Computed values

| Crystal | Case | Functional | Remark | Result |
|---|---|---|---|---|
| the reaction Al(CH3CH(CH3)O)(CH3)2* → Al(CH3)2* + CH3CH(CH3)O* on Al-terminated γ-TiAl(110) | - | harmonic transition-state theory on rev-vdW-DF2 | this method missed its lab check on barriers | log10 of the forward rate constant in s⁻¹ at 200 °C 5.1; log10 of the forward rate constant in s⁻¹ at 300 °C 6.6; log10 of the forward rate constant in s⁻¹ at 400 °C 7.7; log10 k$_b$ (s⁻¹ per site, unit coverages) at 300 °C 9.2; log10 of the reactive sticking probability at 300 °C 0.0 |
| the reaction Si(CH3)2* → SiCH3* + CH3* on Ru(0001) | - | harmonic transition-state theory on rev-vdW-DF2 | this method missed its lab check on barriers | log10 of the forward rate constant in s⁻¹ at 200 °C 10.8; log10 of the forward rate constant in s⁻¹ at 300 °C 11.2; log10 of the forward rate constant in s⁻¹ at 400 °C 11.4; log10 k$_b$ (s⁻¹ per site, unit coverages) at 300 °C 5.7 |
| Ti(CH$_3$CH(CH$_3$)O)3* dissociation to Ti(CH$_3$CH(CH$_3$)O)2* + CH$_3$CH(CH$_3$)O* on the Al termination of Al$_3$Ti(110) | - | harmonic transition-state theory on rev-vdW-DF2 | this method missed its lab check on barriers | log10 of the forward rate constant in s⁻¹ at 200 °C 2.1; log10 of the forward rate constant in s⁻¹ at 300 °C 3.9; log10 of the forward rate constant in s⁻¹ at 400 °C 5.1; log10 k$_b$ (s⁻¹ per site, unit coverages) at 300 °C 8.0 |
| the reaction SiF2I2* → SiFI2* + F* on Ni-terminated δ-Ni2Si(100) (axes b < a < c) | - | harmonic transition-state theory on optB88-vdW//rev-vdW-DF2 | the same calculation in rev-vdW-DF2 missed its lab check on barriers; the path may rise further; only an estimate, as no saddle converged; further bonds break past the saddle | log10 of the forward rate constant in s⁻¹ at 200 °C 9.6; log10 of the forward rate constant in s⁻¹ at 300 °C 10.0; log10 of the forward rate constant in s⁻¹ at 400 °C 10.3; log10 k$_b$ (s⁻¹ per site, unit coverages) at 300 °C 4.2; log10 of the reactive sticking probability at 300 °C 0.0 |
| Al(CH$_3$)Cl(ads) → AlCl(ads) + CH$_3$(ads) on Al-terminated theta-CuAl$_2$(001) | - | harmonic transition-state theory on optB88-vdW//rev-vdW-DF2 | the same calculation in rev-vdW-DF2 missed its lab check on barriers | log10 of the forward rate constant in s⁻¹ at 200 °C 6.4; log10 of the forward rate constant in s⁻¹ at 300 °C 7.5; log10 of the forward rate constant in s⁻¹ at 400 °C 8.3; log10 k$_b$ (s⁻¹ per site, unit coverages) at 300 °C 10.6 |
| reaction Ru(dmbd)(CO)3* → Ru(dmbd)(CO)2* + CO* on Al-terminated RuAl(100) | dmbd: 2,3-dimethylbutadiene | harmonic transition-state theory on optB88-vdW//rev-vdW-DF2 | the same calculation in rev-vdW-DF2 missed its lab check on barriers | log10 of the forward rate constant in s⁻¹ at 200 °C 5.1; log10 of the forward rate constant in s⁻¹ at 300 °C 6.4; log10 of the forward rate constant in s⁻¹ at 400 °C 7.3; log10 k$_b$ (s⁻¹ per site, unit coverages) at 300 °C -4.7; log10 of the reactive sticking probability at 300 °C -0.9 |
| bond scission of adsorbed CH$_3$OH that gives CH$_2$OH* and H* on tungsten (110) | - | harmonic transition-state theory on rev-vdW-DF2 | this method missed its lab check on barriers | log10 of the forward rate constant in s⁻¹ at 200 °C 5.8; log10 of the forward rate constant in s⁻¹ at 300 °C 6.8; log10 of the forward rate constant in s⁻¹ at 400 °C 7.6; log10 k$_b$ (s⁻¹ per site, unit coverages) at 300 °C 1.3; log10 of the reactive sticking probability at 300 °C -1.9 |
| loss of one O atom from adsorbed HCO to the Co/Si-terminated CoSi$_2$(110) surface, leaving CH* and O* | - | harmonic transition-state theory on RPBE//rev-vdW-DF2 | - | log10 of the forward rate constant in s⁻¹ at 200 °C 7.4; log10 of the forward rate constant in s⁻¹ at 300 °C 8.4; log10 of the forward rate constant in s⁻¹ at 400 °C 9.0; log10 k$_b$ (s⁻¹ per site, unit coverages) at 300 °C -4.4 |
| formation of cyclo[C(CHCH$_3$)CHCHCHCH]* and OH* from adsorbed ethylcyclopentadienyl and O* on Ir(211) | - | harmonic transition-state theory on RPBE//rev-vdW-DF2 | - | log10 of the forward rate constant in site⁻¹ s⁻¹ at 200 °C and unit coverages -5.0; log10 of the forward rate constant in site⁻¹ s⁻¹ at 300 °C and unit coverages -1.8; log10 of the forward rate constant in site⁻¹ s⁻¹ at 400 °C and unit coverages 0.3; log10 k$_b$ (s⁻¹ per site, unit coverages) at 300 °C -1.5 |
| WCl* → W* + Cl* on Si-terminated tetragonal WSi$_2$(112) | - | harmonic transition-state theory on r2SCAN+rVV10//rev-vdW-DF2 | the same calculation in rev-vdW-DF2 missed its lab check on barriers | log10 of the forward rate constant in s⁻¹ at 200 °C -3.9; log10 of the forward rate constant in s⁻¹ at 300 °C -1.0; log10 of the forward rate constant in s⁻¹ at 400 °C 1.0; log10 k$_b$ (s⁻¹ per site, unit coverages) at 300 °C 8.1 |
| loss of one I atom from adsorbed AlHI$_2$ to the Al/Ni-terminated NiAl(110) surface, leaving AlHI* and I* | - | harmonic transition-state theory on optB88-vdW//rev-vdW-DF2 | the same calculation in rev-vdW-DF2 missed its lab check on barriers | log10 of the forward rate constant in s⁻¹ at 200 °C 11.0; log10 of the forward rate constant in s⁻¹ at 300 °C 11.3; log10 of the forward rate constant in s⁻¹ at 400 °C 11.4; log10 k$_b$ (s⁻¹ per site, unit coverages) at 300 °C 11.2; log10 of the reactive sticking probability at 300 °C 0.0 |
| elementary step *N$_2$H$_4$ → 2 *NH$_2$ on Mo(110) in the presence of 12.5 preadsorbed NH species per nm² | 1.12 nm² cell | harmonic transition-state theory on RPBE//rev-vdW-DF2 | the barrier may be too high, as the path starts above the reactants' lowest state; the reactant is unbound in this method, so this means little | log10 of the forward rate constant in s⁻¹ at 200 °C -1.4; log10 of the forward rate constant in s⁻¹ at 300 °C 1.1; log10 of the forward rate constant in s⁻¹ at 400 °C 2.8 |
| dissociation of adsorbed SiH$_3$SiH$_2$ to adsorbed SiH$_3$ and SiH$_2$ on Si-terminated TiSi(210) (lattice constants b < c < a) | - | harmonic transition-state theory on rev-vdW-DF2 | this method missed its lab check on barriers | log10 of the forward rate constant in s⁻¹ at 200 °C 3.7; log10 of the forward rate constant in s⁻¹ at 300 °C 5.3; log10 of the forward rate constant in s⁻¹ at 400 °C 6.5; log10 k$_b$ (s⁻¹ per site, unit coverages) at 300 °C 7.5 |
| decomposition of Si$_3$H$_8$* to SiH$_3$SiH$_2$* + SiH$_3$* on the Si-terminated (10$\bar{1}$1) facet of hexagonal-phase MoSi$_2$ | - | harmonic transition-state theory on r2SCAN+rVV10//rev-vdW-DF2 | the same calculation in rev-vdW-DF2 missed its lab check on barriers; a lower path, on which other bonds change too, may exist; further bonds break past the saddle | log10 of the forward rate constant in s⁻¹ at 200 °C 0.5; log10 of the forward rate constant in s⁻¹ at 300 °C 2.4; log10 of the forward rate constant in s⁻¹ at 400 °C 3.7; log10 of the reactive sticking probability at 300 °C -9.9 |
| the reaction RhCl(CO)2* → RhCl(CO)* + CO* on Rh(211) | - | harmonic transition-state theory on rev-vdW-DF2 | this method missed its lab check on barriers; it probably has a faster way to split | log10 of the forward rate constant in s⁻¹ at 200 °C 12.2; log10 of the forward rate constant in s⁻¹ at 300 °C 12.3; log10 of the forward rate constant in s⁻¹ at 400 °C 12.3; log10 k$_b$ (s⁻¹ per site, unit coverages) at 300 °C 8.3; log10 of the reactive sticking probability at 300 °C 0.0 |
| reaction dmbd* → CH3C(CH)C(CH2)CH3* + H* on Ru/Si-terminated CsCl-type RuSi(110) | dmbd: 2,3-dimethylbutadiene | harmonic transition-state theory on r2SCAN+rVV10//rev-vdW-DF2 | the same calculation in rev-vdW-DF2 missed its lab check on barriers | log10 of the forward rate constant in s⁻¹ at 200 °C 1.0; log10 of the forward rate constant in s⁻¹ at 300 °C 3.0; log10 of the forward rate constant in s⁻¹ at 400 °C 4.5; log10 k$_b$ (s⁻¹ per site, unit coverages) at 300 °C 5.4; log10 of the reactive sticking probability at 300 °C -1.9 |
| decomposition SiH$_2$Cl* → SiH$_2$* + Cl* over Si-terminated IrSi(011), indexed with b < a < c | - | harmonic transition-state theory on optB88-vdW//rev-vdW-DF2 | the same calculation in rev-vdW-DF2 missed its lab check on barriers | log10 of the forward rate constant in s⁻¹ at 200 °C 11.6; log10 of the forward rate constant in s⁻¹ at 300 °C 11.8; log10 of the forward rate constant in s⁻¹ at 400 °C 12.0; log10 k$_b$ (s⁻¹ per site, unit coverages) at 300 °C 8.8 |
| formation of AlH* and N(CH$_3$)$_3$* from AlH(N(CH$_3$)$_3$)* on the (0001)-oriented Co surface | - | harmonic transition-state theory on r2SCAN+rVV10//rev-vdW-DF2 | the same calculation in rev-vdW-DF2 missed its lab check on barriers | log10 of the forward rate constant in s⁻¹ at 200 °C 5.5; log10 of the forward rate constant in s⁻¹ at 300 °C 6.9; log10 of the forward rate constant in s⁻¹ at 400 °C 7.9; log10 k$_b$ (s⁻¹ per site, unit coverages) at 300 °C 7.8 |
| reaction Ti(CH3CH(CH3)O)4(NH)* → Ti(CH3CH(CH3)O)3(NH)* + CH3CH(CH3)O* on N/Ti-terminated TiN(100) | - | harmonic transition-state theory on r2SCAN+rVV10//rev-vdW-DF2 | the same calculation in rev-vdW-DF2 missed its lab check on barriers | log10 of the forward rate constant in s⁻¹ at 200 °C 1.4; log10 of the forward rate constant in s⁻¹ at 300 °C 3.4; log10 of the forward rate constant in s⁻¹ at 400 °C 4.8; log10 k$_b$ (s⁻¹ per site, unit coverages) at 300 °C 2.9 |
| SiHF* -> SiH* + F* on RhSi(011) with the MnP structure, Si-terminated, in the b < a < c setting | - | harmonic transition-state theory on r2SCAN+rVV10//rev-vdW-DF2 | the same calculation in rev-vdW-DF2 missed its lab check on barriers | log10 of the forward rate constant in s⁻¹ at 200 °C 7.2; log10 of the forward rate constant in s⁻¹ at 300 °C 8.2; log10 of the forward rate constant in s⁻¹ at 400 °C 8.8; log10 k$_b$ (s⁻¹ per site, unit coverages) at 300 °C 7.8 |
| reaction Ni(tmeda)Cl2* + H* → Ni(tmeda)Cl* + HCl* on Ni/Si-terminated NiSi(111) | tmeda: tetramethylethylenediamine | harmonic transition-state theory on rev-vdW-DF2 | this method missed its lab check on barriers; only an estimate, as no saddle converged; further bonds break past the saddle | log10 of the forward rate constant in site⁻¹ s⁻¹ at 200 °C and unit coverages 2.7; log10 of the forward rate constant in site⁻¹ s⁻¹ at 300 °C and unit coverages 4.5; log10 of the forward rate constant in site⁻¹ s⁻¹ at 400 °C and unit coverages 5.7; log10 k$_b$ (s⁻¹ per site, unit coverages) at 300 °C 2.2 |
| process MoO$_2$(NH)Br(a) → MoO$_2$(HBr)N(a) on a β-Mo$_2$N(001) slab terminated by Mo/N | - | harmonic transition-state theory on rev-vdW-DF2 | this method missed its lab check on barriers; the program warned about an electronic state; a reactant or product has no intact minimum | log10 of the forward rate constant in s⁻¹ at 200 °C -10.5; log10 of the forward rate constant in s⁻¹ at 300 °C -6.3; log10 of the forward rate constant in s⁻¹ at 400 °C -3.3 |
| the reaction CHCHCHC* → CCHCHC* + H* on Al/Ir-terminated IrAl(110) | - | harmonic transition-state theory on r2SCAN+rVV10//rev-vdW-DF2 | the same calculation in rev-vdW-DF2 missed its lab check on barriers | log10 of the forward rate constant in s⁻¹ at 200 °C 11.2; log10 of the forward rate constant in s⁻¹ at 300 °C 11.5; log10 of the forward rate constant in s⁻¹ at 400 °C 11.7; log10 k$_b$ (s⁻¹ per site, unit coverages) at 300 °C 6.9 |
| dissociation of CH$_3$Cl* into CH$_3$* and Cl* on the Si-terminated HfSi(210) surface (lattice parameters b < c < a) | - | harmonic transition-state theory on r2SCAN+rVV10//rev-vdW-DF2 | the same calculation in rev-vdW-DF2 missed its lab check on barriers | log10 of the forward rate constant in s⁻¹ at 200 °C 5.7; log10 of the forward rate constant in s⁻¹ at 300 °C 7.0; log10 of the forward rate constant in s⁻¹ at 400 °C 7.9; log10 k$_b$ (s⁻¹ per site, unit coverages) at 300 °C -5.1; log10 of the reactive sticking probability at 300 °C -1.2 |
| the reaction CH3C* + O* → CH2C* + OH* on Cu(111) | - | harmonic transition-state theory on r2SCAN+rVV10//rev-vdW-DF2 | the same calculation in rev-vdW-DF2 missed its lab check on barriers | log10 of the forward rate constant in site⁻¹ s⁻¹ at 200 °C and unit coverages 4.2; log10 of the forward rate constant in site⁻¹ s⁻¹ at 300 °C and unit coverages 5.6; log10 of the forward rate constant in site⁻¹ s⁻¹ at 400 °C and unit coverages 6.7; log10 k$_b$ (s⁻¹ per site, unit coverages) at 300 °C 2.0 |
| Ta(NH$_3$)F* → TaF* + NH$_3$* on the N-terminated ε-TaN(10$\bar{1}$1) surface | - | harmonic transition-state theory on r2SCAN+rVV10//rev-vdW-DF2 | the same calculation in rev-vdW-DF2 missed its lab check on barriers; the barrier may be too low, as DFT didn't follow the whole path; the saddle is mainly another motion than the bond's breaking | log10 of the forward rate constant in s⁻¹ at 200 °C 9.1; log10 of the forward rate constant in s⁻¹ at 300 °C 9.7; log10 of the forward rate constant in s⁻¹ at 400 °C 10.1; log10 k$_b$ (s⁻¹ per site, unit coverages) at 300 °C 6.1 |
| H atom transfer from adsorbed CH$_2$CC to the Al-terminated Al$_3$Ta(110) surface, leaving CHCC* | - | harmonic transition-state theory on rev-vdW-DF2 | this method missed its lab check on barriers | log10 of the forward rate constant in s⁻¹ at 200 °C 1.9; log10 of the forward rate constant in s⁻¹ at 300 °C 3.8; log10 of the forward rate constant in s⁻¹ at 400 °C 5.2; log10 k$_b$ (s⁻¹ per site, unit coverages) at 300 °C 2.3 |
| elementary step SiBr* → Br* + Si* on the Si-terminated TaSi$_2$(10$\bar{1}$2) slab | - | harmonic transition-state theory on RPBE//rev-vdW-DF2 | the saddle has no imaginary mode on a rigid slab; an earlier saddle may be higher | log10 of the forward rate constant in s⁻¹ at 200 °C 4.5; log10 of the forward rate constant in s⁻¹ at 300 °C 5.9; log10 of the forward rate constant in s⁻¹ at 400 °C 6.9; log10 k$_b$ (s⁻¹ per site, unit coverages) at 300 °C 5.6 |
| dissociation of AlH(N(CH$_3$)$_3$)* into Al(N(CH$_3$)$_3$)* and H* on Al/Rh-terminated RhAl(110) | - | harmonic transition-state theory on rev-vdW-DF2 | this method missed its lab check on barriers | log10 of the forward rate constant in s⁻¹ at 200 °C 13.0; log10 of the forward rate constant in s⁻¹ at 300 °C 13.1; log10 of the forward rate constant in s⁻¹ at 400 °C 13.1; log10 k$_b$ (s⁻¹ per site, unit coverages) at 300 °C 11.0 |
| the reaction SiICH3* → SiCH3* + I* on Si-terminated Mo3Si(110) | - | harmonic transition-state theory on optB88-vdW//rev-vdW-DF2 | the same calculation in rev-vdW-DF2 missed its lab check on barriers | log10 of the forward rate constant in s⁻¹ at 200 °C 12.0; log10 of the forward rate constant in s⁻¹ at 300 °C 12.2; log10 of the forward rate constant in s⁻¹ at 400 °C 12.3; log10 k$_b$ (s⁻¹ per site, unit coverages) at 300 °C 10.6 |
| splitting of chemisorbed CH$_3$CH$_2$CH$_2$CH$_3$ into adsorbed CH$_3$CH$_2$CH$_2$CH$_2$ and a hydrogen adatom on Si-terminated C54-type TiSi$_2$(111) | - | harmonic transition-state theory on r2SCAN+rVV10//rev-vdW-DF2 | the same calculation in rev-vdW-DF2 missed its lab check on barriers | log10 of the forward rate constant in s⁻¹ at 200 °C -3.2; log10 of the forward rate constant in s⁻¹ at 300 °C -0.7; log10 of the forward rate constant in s⁻¹ at 400 °C 1.1; log10 k$_b$ (s⁻¹ per site, unit coverages) at 300 °C 0.7; log10 of the reactive sticking probability at 300 °C -13.1 |
| BO* + * → B* + O* on Al/Co-terminated CoAl(110), with * a surface site | - | harmonic transition-state theory on r2SCAN+rVV10//rev-vdW-DF2 | the same calculation in rev-vdW-DF2 missed its lab check on barriers; the slab's lower magnetic state isn't used | log10 of the forward rate constant in s⁻¹ at 200 °C -3.4; log10 of the forward rate constant in s⁻¹ at 300 °C -0.7; log10 of the forward rate constant in s⁻¹ at 400 °C 1.2; log10 k$_b$ (s⁻¹ per site, unit coverages) at 300 °C 5.2 |